Crystal, Case, Theory, Remark, Result
amorphous InZnO_x (In/Zn = 2/1), "O atom (bonded to 4 In; 2.56 Å from the defect) at interstitial H (charge -1; as H on metal; nearest metals In at 1.8 Å, In at 1.9 Å, Zn at 2.9 Å, In at 3.0 Å and In at 3.2 Å)", LAK on r²SCAN geometries, such values missed their lab check; a learned potential made the glass; usually not the lowest form at this charge, quadrupole coupling C_Q of ¹⁷O -2.43 MHz
amorphous GaZnO_x (Ga/Zn = 1/1), "O atom (bonded to 2 Ga and 1 Zn; 1.61 Å from the defect) at interstitial H (charge -1; as a hydroxyl; nearest metals Zn at 2.2 Å, Zn at 2.4 Å, Ga at 2.5 Å, Ga at 3.0 Å and Ga at 3.0 Å)", DFT (r2SCAN), such values missed their lab check; a learned potential made the glass; metals trap two of the electrons; includes a lasting rearrangement of the glass, quadrupole coupling C_Q of ¹⁷O -3.79 MHz; field-gradient asymmetry η 0.18
amorphous oxide with a metal composition of In:Ga:Zn = 1:3:2, "O atom (bonded to 1 In, 1 Ga and 1 Zn; to 1 In, 1 Ga and 2 Zn without the defect; 3.40 Å from the defect) at interstitial H (charge -1; as a hydroxyl; nearest metals Ga at 2.5 Å, Zn at 2.5 Å, Zn at 2.6 Å, Ga at 2.7 Å and In at 2.9 Å)", HSE06 on r²SCAN geometries, "such values missed their lab check; a learned potential made the glass; metals trap two of the electrons, and in HSE06 such forms are almost never as stable as charge +1; includes a lasting rearrangement of the glass", quadrupole coupling C_Q of ¹⁷O -4.34 MHz
amorphous oxide with a metal composition of In:Ga:Zn = 1:4:1, "O atom (bonded to 2 Ga and 1 Zn; 3.13 Å from the defect) at an O vacancy (charge 0; the missing O was bonded to 1 Ga and 2 Zn; nearest metals Zn at 1.5 Å, Ga at 1.7 Å, Zn at 1.9 Å, Ga at 3.2 Å and In at 3.6 Å)", HSE06 on r²SCAN geometries, such values missed their lab check; a learned potential made the glass; includes a lasting rearrangement of the glass, quadrupole coupling C_Q of ¹⁷O 5.89 MHz
amorphous oxide with a metal composition of In:Ga:Zn = 3:2:1, "O atom (bonded to 3 In and 1 Ga; 2.71 Å from the defect) at an O vacancy with one H 6.8 Å away (charge +1; as H on metal; the missing O was bonded to 2 In, 1 Ga and 1 Zn; the metals nearest to the vacant site are Zn at 1.9 Å, In at 1.9 Å, Ga at 2.3 Å, In at 2.5 Å and In at 3.4 Å)", LAK on r²SCAN geometries, such values missed their lab check; a learned potential made the glass; includes a lasting rearrangement of the glass, quadrupole coupling C_Q of ¹⁷O -1.47 MHz
amorphous InZnO_x (In/Zn = 1/1), "O atom (bonded to 2 In and 1 Zn at 1.98 to 2.11 Å), undefected host, quenched structure no. 7", DFT (r2SCAN), such values missed their lab check; a learned potential made the glass, quadrupole coupling C_Q of ¹⁷O 5.23 MHz; field-gradient asymmetry η 0.22
amorphous In-Ga-Zn oxide (In:Ga:Zn = 10:1:1), "O atom (bonded to 3 In and 1 Zn; 3.26 Å from the defect) at an O vacancy with one H 2.6 Å away (charge -1; as H on metal; the missing O was bonded to 3 In; the metals nearest to the vacant site are In at 1.9 Å, In at 2.2 Å, In at 2.3 Å, In at 2.9 Å and Zn at 3.2 Å)", DFT (r2SCAN), "such values missed their lab check; a learned potential made the glass; it may ionize in a larger cell; metals trap two of the electrons, and in HSE06 such forms are almost never as stable as charge +1", quadrupole coupling C_Q of ¹⁷O -2.05 MHz; field-gradient asymmetry η 0.22
amorphous In-Ga oxide (In:Ga = 2:1), "O atom (bonded to 3 In and 1 Ga; 2.71 Å from the defect) at an O vacancy holding one H (charge -1; as H on metal; the missing O was bonded to 2 In and 1 Ga; nearest metals Ga at 1.6 Å, In at 1.9 Å, In at 2.4 Å, In at 3.1 Å and Ga at 3.1 Å)", LAK on r²SCAN geometries, "such values missed their lab check; a learned potential made the glass; metals trap two of the electrons, and in HSE06 such forms are almost never as stable as charge +1; the sign means little, as η is near 1", quadrupole coupling C_Q of ¹⁷O -2.68 MHz
amorphous oxide with a metal composition of In:Ga:Zn = 2:3:1, "O atom (bonded to 1 In and 2 Ga; 2.41 Å from the defect) at an O vacancy (charge +2; the missing O was bonded to 2 In and 2 Ga; nearest metals Ga at 2.1 Å, In at 2.3 Å, Ga at 2.4 Å, In at 2.7 Å and Ga at 3.3 Å)", HSE06 on r²SCAN geometries, such values missed their lab check; a learned potential made the glass, quadrupole coupling C_Q of ¹⁷O 5.30 MHz
amorphous GaZnO_x (Ga/Zn = 5/1), "O atom (bonded to 3 Ga; 2.82 Å from the defect) at an O vacancy (charge 0; the missing O was bonded to 2 Ga and 1 Zn; nearest metals Ga at 1.4 Å, Ga at 1.6 Å, Zn at 2.3 Å, Ga at 2.8 Å and Ga at 3.2 Å)", HSE06 on r²SCAN geometries, such values missed their lab check; a learned potential made the glass, quadrupole coupling C_Q of ¹⁷O 5.35 MHz
amorphous oxide with a metal composition of In:Ga:Zn = 4:1:1, "O atom (bonded to 1 In, 1 Ga and 1 Zn; to 2 In and 1 Ga without the defect; 4.00 Å from the defect) at an O vacancy with one H 3.6 Å away (charge -1; as H on metal; the missing O was bonded to 2 In, 1 Ga and 1 Zn; the metals nearest to the vacant site are Zn at 1.8 Å, In at 1.8 Å, Zn at 2.5 Å, In at 2.7 Å and In at 3.5 Å)", DFT (r2SCAN), "such values missed their lab check; a learned potential made the glass; it may ionize in a larger cell; metals trap two of the electrons, and in HSE06 such forms are almost never as stable as charge +1", quadrupole coupling C_Q of ¹⁷O 4.93 MHz; field-gradient asymmetry η 0.53
amorphous InGaO_x (In/Ga = 1/5), "O atom (bonded to 2 In and 2 Ga at 1.83 to 2.36 Å), undefected host, quenched structure no. 3", DFT (r2SCAN), such values missed their lab check; a learned potential made the glass, quadrupole coupling C_Q of ¹⁷O -3.70 MHz; field-gradient asymmetry η 0.72
amorphous oxide with a metal composition of In:Ga:Zn = 1:3:6, "O atom (bonded to 2 In and 2 Zn; 3.80 Å from the defect) at an O vacancy holding one H (charge -1; as H on metal; the missing O was bonded to 3 In and 1 Zn; nearest metals In at 2.1 Å, Zn at 2.3 Å, In at 2.4 Å, In at 2.4 Å and In at 3.1 Å)", HSE06 on r²SCAN geometries, "such values missed their lab check; a learned potential made the glass; it may ionize in a larger cell; metals trap two of the electrons, and in HSE06 such forms are almost never as stable as charge +1", quadrupole coupling C_Q of ¹⁷O -1.34 MHz
amorphous GaZnO_x (Ga/Zn = 1/5), "O atom (bonded to 4 Zn; 3.99 Å from the defect) at interstitial H (charge +1; as a hydroxyl; nearest metals Zn at 2.3 Å, Zn at 2.3 Å, Zn at 2.4 Å, Zn at 2.6 Å and Zn at 2.9 Å)", DFT (r2SCAN), such values missed their lab check; a learned potential made the glass, quadrupole coupling C_Q of ¹⁷O 1.70 MHz; field-gradient asymmetry η 0.89
amorphous InGaO_x (In/Ga = 1/2), "O atom (bonded to 1 In and 2 Ga; 2.45 Å from the defect) at interstitial H (charge -1; as H on metal; nearest metals Ga at 1.6 Å, Ga at 2.0 Å, Ga at 2.9 Å, Ga at 3.0 Å and In at 3.1 Å)", DFT (r2SCAN), such values missed their lab check; a learned potential made the glass; usually not the lowest form at this charge, quadrupole coupling C_Q of ¹⁷O 4.96 MHz; field-gradient asymmetry η 0.17
amorphous oxide with a metal composition of In:Ga:Zn = 2:1:3, "O atom (neighbours Ga at 1.89 Å (which has 4 O), Zn at 1.96 Å (4 O), Zn at 2.07 Å (4 O), In at 2.38 Å (3 O); 3.18 Å from the defect) at an O vacancy (charge 0; the missing O was bonded to 2 In and 2 Zn; nearest metals In at 1.6 Å, Zn at 1.8 Å, In at 2.3 Å, Zn at 2.5 Å and Zn at 3.4 Å)", DFT (r2SCAN), "such values missed their lab check; a learned potential made the glass; the sign means little, as η is near 1", quadrupole coupling C_Q of ¹⁷O 1.76 MHz; field-gradient asymmetry η 0.98
amorphous InZnO_x (In/Zn = 5/1), "O atom (bonded to 4 In; 2.58 Å from the defect) at an O vacancy with one H 2.8 Å away (charge -1; as H on metal; the missing O was bonded to 3 In; the metals nearest to the vacant site are In at 1.5 Å, In at 1.9 Å, In at 2.3 Å, In at 2.8 Å and In at 3.4 Å)", HSE06 on r²SCAN geometries, "such values missed their lab check; a learned potential made the glass; metals trap two of the electrons, and in HSE06 such forms are almost never as stable as charge +1", quadrupole coupling C_Q of ¹⁷O 3.30 MHz
amorphous InGaO_x (In/Ga = 3/1), "O atom (of a hydroxyl; neighbours In at 2.24 Å (which has 6 O), In at 2.40 Å (6 O), In at 2.47 Å (6 O); H at 0.977 Å; 0.98 Å from the defect) at interstitial H (charge +1; as a hydroxyl; nearest metals In at 2.4 Å, In at 2.6 Å, In at 2.6 Å, In at 2.8 Å and In at 2.9 Å)", DFT (r2SCAN), such values missed their lab check; a learned potential made the glass, quadrupole coupling C_Q of ¹⁷O -5.94 MHz; field-gradient asymmetry η 0.76
amorphous InGaO_x (In/Ga = 1/1), "O atom (bonded to 1 In and 2 Ga; 3.63 Å from the defect) at an O vacancy (charge 0; the missing O was bonded to 1 In and 2 Ga; nearest metals Ga at 1.4 Å, In at 1.9 Å, Ga at 2.2 Å, In at 3.6 Å and Ga at 3.7 Å)", HSE06 on r²SCAN geometries, such values missed their lab check; a learned potential made the glass, quadrupole coupling C_Q of ¹⁷O 4.68 MHz
amorphous In-Ga-Zn oxide (In:Ga:Zn = 1:1:2), "O atom (bonded to 1 In, 1 Ga and 2 Zn at 1.86 to 2.32 Å), defect-free, quenched sample 7", DFT (r2SCAN), such values missed their lab check; a learned potential made the glass, quadrupole coupling C_Q of ¹⁷O -2.14 MHz; field-gradient asymmetry η 0.89
amorphous InZnO_x (In/Zn = 1/5), "O atom (bonded to 1 In and 3 Zn; 2.56 Å from the defect) at interstitial H (charge -1; as H on metal; nearest metals Zn at 1.6 Å, In at 1.9 Å, Zn at 2.2 Å, Zn at 3.1 Å and In at 3.2 Å)", LAK on r²SCAN geometries, such values missed their lab check; a learned potential made the glass; usually not the lowest form at this charge; includes a lasting rearrangement of the glass, quadrupole coupling C_Q of ¹⁷O 1.63 MHz
amorphous InGaZnO4, "O atom (bonded to 1 In and 2 Ga; 3.19 Å from the defect) at interstitial H (charge -1; as a hydroxyl; nearest metals Ga at 2.6 Å, Ga at 2.7 Å, In at 2.9 Å, Ga at 3.0 Å and Ga at 3.4 Å)", DFT (r2SCAN), "such values missed their lab check; a learned potential made the glass; metals trap two of the electrons, and in HSE06 such forms are almost never as stable as charge +1; includes a lasting rearrangement of the glass", quadrupole coupling C_Q of ¹⁷O 4.34 MHz; field-gradient asymmetry η 0.55
amorphous In2O3, "O atom (bonded to 4 In; 3.13 Å from the defect) (the higher in coupling of 2 such) at interstitial H (charge -1; as a hydroxyl; nearest metals In at 2.5 Å, In at 2.6 Å, In at 2.7 Å, In at 2.9 Å and In at 3.0 Å)", DFT (r2SCAN), "such values missed their lab check; a learned potential made the glass; it may ionize in a larger cell; metals trap two of the electrons, and in HSE06 such forms are almost never as stable as charge +1", quadrupole coupling C_Q of ¹⁷O -1.52 MHz; field-gradient asymmetry η 0.80
amorphous oxide with a metal composition of In:Ga:Zn = 5:1:6, "O atom (bonded to 2 In and 4 Zn at 2.13 to 2.35 Å), undefected host, quenched structure no. 7", DFT (r2SCAN), such values missed their lab check; a learned potential made the glass, quadrupole coupling C_Q of ¹⁷O 2.09 MHz; field-gradient asymmetry η 0.79
amorphous GaZnO_x (Ga/Zn = 1/2), "O atom (bonded to 1 Ga and 3 Zn; 3.95 Å from the defect) at interstitial H (charge -1; as a hydroxyl; nearest metals Ga at 2.4 Å, Zn at 2.4 Å, Zn at 2.5 Å, Zn at 2.6 Å and Zn at 2.7 Å)", DFT (r2SCAN), "such values missed their lab check; a learned potential made the glass; metals trap two of the electrons, and in HSE06 such forms are almost never as stable as charge +1", quadrupole coupling C_Q of ¹⁷O 2.15 MHz; field-gradient asymmetry η 0.12
amorphous Ga2O3, "O atom (bonded to 3 Ga; 2.89 Å from the defect) at an O vacancy (charge +2; the missing O was bonded to 3 Ga; nearest metals Ga at 2.3 Å, Ga at 2.3 Å, Ga at 2.5 Å, Ga at 3.1 Å and Ga at 3.1 Å)", HSE06 on r²SCAN geometries, such values missed their lab check; a learned potential made the glass, quadrupole coupling C_Q of ¹⁷O 5.88 MHz
amorphous In-Zn oxide (In:Zn = 1:2), "O atom (bonded to 2 In and 2 Zn at 1.95 to 2.28 Å), defect-free, quenched sample 7", HSE06 on r²SCAN geometries, "such values missed their lab check; a learned potential made the glass; the sign means little, as η is near 1", quadrupole coupling C_Q of ¹⁷O -3.14 MHz
amorphous oxide with a metal composition of In:Ga:Zn = 1:2:1, "O atom (bonded to 2 Ga and 2 Zn; 3.27 Å from the defect) at an O vacancy (charge 0; the missing O was bonded to 2 Ga and 1 Zn; nearest metals Ga at 1.6 Å, Ga at 1.9 Å, Zn at 2.6 Å, Ga at 3.0 Å and Ga at 3.1 Å)", DFT (r2SCAN), such values missed their lab check; a learned potential made the glass, quadrupole coupling C_Q of ¹⁷O -2.90 MHz; field-gradient asymmetry η 0.77
amorphous Ga-Zn oxide (Ga:Zn = 2:1), "O atom (bonded to 1 Ga and 2 Zn; 1.61 Å from the defect) at interstitial H (charge +1; as a hydroxyl; nearest metals Ga at 2.4 Å, Ga at 2.6 Å, Zn at 2.6 Å, Ga at 2.6 Å and Zn at 3.2 Å)", DFT (r2SCAN), such values missed their lab check; a learned potential made the glass, quadrupole coupling C_Q of ¹⁷O -3.45 MHz; field-gradient asymmetry η 0.57
amorphous oxide with a metal composition of In:Ga:Zn = 1:1:4, "O atom (bonded to 2 In and 2 Zn; 3.78 Å from the defect) at interstitial H (charge +1; as a hydroxyl; nearest metals Zn at 2.4 Å, Zn at 2.4 Å, Zn at 2.5 Å, Zn at 2.7 Å and In at 2.7 Å)", DFT (r2SCAN), such values missed their lab check; a learned potential made the glass, quadrupole coupling C_Q of ¹⁷O -2.90 MHz; field-gradient asymmetry η 0.33
amorphous oxide with a metal composition of In:Ga:Zn = 2:1:1, "O atom (bonded to 3 In and 1 Ga; 3.32 Å from the defect) at an O vacancy holding one H (charge -1; as H on metal; the missing O was bonded to 1 In, 1 Ga and 1 Zn; nearest metals Ga at 1.5 Å, In at 1.9 Å, Zn at 2.4 Å, Ga at 3.4 Å and Ga at 3.6 Å)", DFT (r2SCAN), "such values missed their lab check; a learned potential made the glass; it may ionize in a larger cell; metals trap two of the electrons, and in HSE06 such forms are almost never as stable as charge +1", quadrupole coupling C_Q of ¹⁷O -2.25 MHz; field-gradient asymmetry η 0.82
amorphous oxide with a metal composition of In:Ga:Zn = 5:1:3, "O atom (bonded to 2 In and 1 Ga at 1.87 to 2.14 Å), undefected host, quenched structure no. 6", HSE06 on r²SCAN geometries, such values missed their lab check; a learned potential made the glass, quadrupole coupling C_Q of ¹⁷O 3.13 MHz